Computed values

Ba4O16Sr2Ti2V3(001) surface in I4/mmm
functional: DFT-r2SCAN
remark: on (001), with the saddle 0.84 eV below the gas
DFT-r2SCAN reaction barrier for H2O dissociation starting from the free molecule and clean surface: 0.00 eV

Ag7CdIn4 in C2/m
functional: DFT-r2SCAN
bulk modulus B: 77 GPa

Sc2Co3Al in P63/mmc, (10-10) surface
functional: DFT-r2SCAN
workfunction: 3.51 eV

Cu3PdSb in P4/nmm
functional: DFT-r2SCAN
mean atomic volume: 14.8 Å3/atom

AgSe2Tm in P-421m
functional: DFT-r2SCAN
mean atomic volume: 23.7 Å3/atom

ordered Ge0.125Si0.875 in Pbam
functional: r2SCAN+rVV10
heat of formation: 0.05 eV atom⁻¹

Cu2Ge3O8 in C2/m
functional: r2SCAN+U+rVV10
theoretical density: 5.68 g/cm^3
energy above the convex hull of competing phases: 64 meV per atom

Al3CuSm in P4/nmm
functional: DFT-r2SCAN
mean atomic volume: 18.5 Å3/atom

Cd9Hg2 in P-6m2
functional: a learned potential, on slabs that it relaxed and DFT didn't
Wulff-averaged surface energy from slabs optimized by a machine learning interatomic potential without DFT relaxation: 0.57 J/m²
Wulff area fraction of the main facet family from slabs relaxed with a machine-learning potential but not with DFT: 53 %
Wulff shape flatness (MLIP-relaxed slabs, no DFT relaxation): 1.29
equilibrium morphology elongation (slabs optimised with an ML potential, not with DFT): 1
equilibrium morphology sphericity (slabs optimised by ML potential, not by DFT): 0.87

HgSe2W(0001) surface in P63/mmc
functional: r2SCAN+rVV10
surface energy γ: 0.24 J/m²

MnO4Ti in P42/m
functional: r2SCAN+U
heat of formation: -2.52 eV atom⁻¹

F15H15Mg5O16Zn11(021) surface in P1
functional: DFT-r2SCAN
surface energy γ: 0.49 J/m²

Mg2C in Fm-3m
functional: DFT-r2SCAN
mean atomic volume: 13.3 Å3/atom

Lu2S3 (lutetium sulfide) in C2/m
functional: DFT-HSE06
theoretical band gap Eg: 2.71 eV
observed: Lu2S3 (corundum, R-3c): band gap 3.18 eV

BeHgO2(110) surface in I-42d
functional: r2SCAN+rVV10
ionization potential (semilocal DFT): 6.10 eV
depth of the conduction band minimum below the vacuum level in semilocal DFT: 5.62 eV

Ni4SnZr in F-43m
functional: DFT-r2SCAN
average vacancy-set energy: 1.16 eV

As12BeCd7P4Si7Sn in P1
functional: HSEsol
mean atomic volume: 22.5 Å3/atom

Hf3Pb2Ru2(001) surface in I4/mmm
functional: DFT-r2SCAN
surface energy γ: 0.16 J/m²

Sc2HfIr2Au2 in I4/mmm
functional: DFT-r2SCAN
heat of formation: -0.93 eV atom⁻¹

NiO6Sc3 in P-1
functional: DFT-r2SCAN
remark: the magnetic order is undecided
magnetic moment: 0.10 μB/atom

Al3CoO6 in R3
functional: r2SCAN+U
shear modulus: 165 GPa
modulus of elasticity in tension: 408 GPa

Hf2N2ScTl2 in P-3m1
functional: r2SCAN, with faces that a learned potential relaxed and DFT didn't
energy of formation of a 5 nm nanocrystal based on surface slabs optimised with an ML potential instead of DFT: -0.964 eV atom⁻¹

Ge2O7Rb2Si in Cc
functional: r2SCAN+rVV10
theoretical density: 3.99 g/cm^3
energy above the convex hull of competing phases: 35 meV per atom
E_coh: 5.12 eV atom⁻¹

HgMg24O32Zn7 in Pm-3m
functional: the study of doping limits (r2SCAN, against HSE06's band edges)
p-type dopability limit above the valence band edge: -0.55 eV
n-type doping limit below the CBM: 2.42 eV

B4NbTi2 in Imm2
functional: DFT-r2SCAN
bulk modulus B: 251 GPa

Li3Se4Ta(100) surface in I-43m
functional: DFT-r2SCAN
surface energy γ: 0.18 J/m²

Ir2Nb3Pt6W(001) surface in Pmm2
functional: DFT-r2SCAN
surface energy γ: 2.36 J/m²

CuGaTe2 in Pna21
functional: r2SCAN+rVV10
mean atomic volume: 26.9 Å3/atom

BiCaPr2Pt2Y2 in I-42m
functional: DFT-r2SCAN
heat of formation: -0.98 eV atom⁻¹

Ir7Si17 in Fm-3m
functional: DFT-r2SCAN
theoretical density: 8.17 g/cm^3
energy above the convex hull of competing phases: 81 meV per atom
E_coh: 5.82 eV atom⁻¹
electronic density of states at the Fermi level N(EF): 0.27 per eV per atom

BeKO4V in I-4
functional: DFT-r2SCAN
ε_elec from r2SCAN: 2.97

Cd2MgTe3 in Imm2
functional: DFT-HSE06
theoretical band gap Eg: 2.07 eV